Calculated properties

Formula; Space group; System; Theory; Remark; Result
monoclinic HfO₂; -; O vacancy; HSE06 hybrid DFT; -; "transition level ε(2+/+) measured from the VBM 3.63 eV; transition level ε(2+/+) measured down from the CBM 2.05 eV; transition level ε(+/0) measured from the VBM 4.02 eV; donor ionization energy (+/0) 1.67 eV; acceptor ionization energy (0/-) 5.32 eV; transition level ε(0/-) measured down from the CBM 0.37 eV"
Y₀.₅Ba₀.₅Si; Cmcm; substitutionally disordered alloy; r2SCAN meta-GGA; -; E_form -0.56 eV per atom
Ba7Al10; R-3m; (10-11) surface, ending in Ba over Ba, 2 Al and Al and, on the other side, ending in Ba over 2 Al and Al; r2SCAN meta-GGA; -; "surface energy averaged over both terminations 0.72 J/m²; mean tensile surface stress averaged over in-plane directions 0.6 N/m"
Ca₃Cu₂Zn₂As₄; P3̄m1; Zn-site vanadium; r2SCAN with HSE06 band edges; -; "acceptor ionization energy (0/-) 0.47 eV; transition level ε(0/-) measured down from the CBM 0.20 eV"
Y₀.₃₅Sc₀.₆₅VO₄; I4₁/a; substitutionally disordered alloy; r2SCAN meta-GGA; -; "⟨dNN(Y–O)⟩ 2.34 Å; ⟨dNN(Sc–O)⟩ 2.25 Å"
MgAgAs-type HoAuSn; -; neutral Sn vacancy, Sn-rich regime; r2SCAN meta-GGA; ends as Au on Sn's site beside a vacancy of Au; formation enthalpy 2.73 eV
TaMoN; P4/nmm; Al at infinite dilution; r2SCAN meta-GGA; it replaces Ta; "ΔH_soln (at solute saturation) 1.65 eV; solute relaxation volume -2.9 Å³ per solute atom"
LiAlSi₂O₆; C2/c; Si-site B, Δμ at the growth limit of lowest defect ΔHf; r2SCAN with HSE06 band edges; further charges may be stable; defect formation energy E^f for a mid-gap Fermi level 0.11 eV